Computed values

## Co<sub>10</sub>Pd<sub>5</sub>Ni [#6]
EAM (force field) results
average volume per atom: 12.4 Å³/atom

## AgTe2Se [I4/mmm]
SevenNet-l3i5 (machine-learned potential) results
average volume per atom: 26.6 Å³/atom

## Zr<sub>2</sub>GeSiO<sub>8</sub> [#82], -1.5% biaxial strain in the (110) plane
rigid-ion Morse (force field) results
average volume per atom: 10.1 Å³/atom

## TaMo<sub>3</sub>C<sub>4</sub> [#221]
PBE results
average volume per atom: 10.7 Å³/atom